Computed values

| Crystal | Space group | Case | Method | Result |
|---|---|---|---|---|
| Nb₈RhCo₂Sb₄ | #121 | neutral Sb vacancy (V_{Sb}), 30-atom simulation cell, with respect to the elemental phases | r2SCAN | formation enthalpy 2.19 eV |
| MgTiN₂ | #166 | - | HISS | theoretical band-gap energy 1.81 eV |
| (110) HfTiMoCo surface | #216 | film 8.8 angstroms in thickness | r2SCAN | vacuum work function 4.32 eV |
| Hf₄Ti₂Si₃Ge | #38 | - | HSE06 | enthalpy of formation -0.83 eV per atom |
| K₂PbO₂ | #2 | F substitutional on O (F_{O}) (site 1 of 4), 1/16 substitution | GW (G₀W₀@r²SCAN) | theoretical E_LUMO − E_HOMO 2.042 eV |
| hcp Ti | - | - | HISS | density of states within about 0.4 eV of the Fermi energy 0.637 states/eV per atom |
| (11-20) PtPd₃ surface | #187 | film 4.1 angstroms in thickness | HSEsol | density of states within about 0.2 eV of the Fermi energy 1.227 states/eV per atom |
| Ti5Se4 | I4/m | (110) surface, 20.3 Å film | HSE06 | theoretical band-gap energy 0.00 eV |